{"compound": "α-cristobalite SiO2(101) with 4.9 single silanols per nm²", "system": "band of the antisymmetric C-H stretch of CH3 bonded to O (6 modes per cell) at the reacting site after the step O-H* + Hf(OMe)4 → O-Hf(OMe)3* + MeOH, 1.6 nm² cell", "method": "r2SCAN+rVV10", "remark": "such values missed their lab check in r2SCAN+rVV10; the product may have lower forms", "harmonic wavenumber (intensity-weighted mean) [cm-1]": 3058, "anharmonic wavenumber (Morse estimate) [cm-1]": 2925, "harmonic wavenumber with D in place of H [cm-1]": 2269}
{"compound": "Si", "system": "H–C complex (H_i–C_Si), charge 0, C3v symmetry, local vibrational mode: the highest of 4, mainly a stretch of C-H", "method": "r²SCAN", "harmonic wavenumber [cm-1]": 2544, "harmonic wavenumber (64-site cell, one k-point) [cm-1]": 2559, "harmonic wavenumber (D in place of the defect's H) [cm-1]": 1868, "harmonic wavenumber (¹³C in place of ¹²C at the defect's C) [cm-1]": 2536}